Calculated properties

## amorphous HfO2 film surface with an areal OH density of 6.7/nm², reaction O-H* + HfCp(OMe)3 → O-Hf(OMe)3* + CpH (HfCp(OMe)3 = (cyclopentadienyl)trimethoxohafnium) at a full inhibitor layer of acetic acid (bound by AcOH + OH* → C2H3O2* + H2O; 6.7 per nm²), less one molecule per cell,, 1.19 nm² cell, gas at 10 Pa
transition-state theory on rev-vdW-DF2//r2SCAN+rVV10 results
remark: not checked against measurements; a surface atom is drawn up, over an unknown barrier; an unconfirmed saddle; one patch of a glass that a learned potential made; with estimated vibrations
log10(k/s⁻¹) from the adsorbed state at 250 °C: -6.8

## bare TiN(100), reaction Mo(CO)6 → Mo(CO)5* + CO* at a full inhibitor layer of butanal (bound by butanal → C4H7O* + ½ H2; 5.6 per nm²), 1.78 nm² cell, gas at 10 Pa
transition-state theory on optB88-vdW//r2SCAN+rVV10 results
remark: not checked against measurements; from a constrained structure, not a true saddle; with estimated vibrations
log10(k/s⁻¹) from the adsorbed state at 250 °C: -8.9

## pristine W(110), reaction Si(OH)(OtBu)3 → Si(OH)(OtBu)2* + OtBu* (Si(OH)(OtBu)3 = tris(tert-butoxy)(hydroxy)silane) at a full inhibitor layer of butanethiol (bound by BuSH → C4H9S* + ½ H2; 6.1 per nm²), less one molecule per cell,, 1.48 nm² cell, gas at 10 Pa
transition-state theory on rev-vdW-DF2//r2SCAN+rVV10 results
remark: not checked against measurements; a surface atom is drawn up, over an unknown barrier; from a constrained structure, not a true saddle; the reference layer relaxed to a lower form; with estimated vibrations
Arrhenius activation energy of the surface reaction starting from the adsorbed state at 250 °C: 7.26 eV
log10(k/s⁻¹) from the adsorbed state at 250 °C: -58.4
log10 of the reaction probability at 250 °C: -72.9